Within RPBE//rev-vdW-DF2, AlH(CH3)2 adsorbed on Al/Ir-terminated IrAl(110) precovered with 7.8 CH3 per nm² (1.02 nm² cell) (remark: the same calculation in rev-vdW-DF2 missed its lab check on clean surfaces; an adsorbed state may be short-lived; a bond is so stretched that an adsorbate may be little more than its pieces; it may split as it lands; it binds differently on the clean surface) is found to have an adsorption energy relative to that on the clean surface (positive = destabilized) of 2.31 eV.

An O atom (bonded to N of the surface) of reacted O3 (split into O (on N) and O2 (on Si)) on amorphous Si3N4 with 4.3 F and 4.3 NH per nm² (coverage 0.86 per nm²) was studied in HSE06 ΔSCF on r2SCAN+rVV10 geometries (remark: its lab check passed, but had no case like this; one small patch, and a learned potential made the glass; the surface is metastable, as it has a lower form; other products may be lower; less sure, as electrons probably drifted into a level that the hole pulls down), where its BE(O 1s) relative to E_vac of the surface prior to adsorption (single-line experimental calibration) equals 537.80 eV.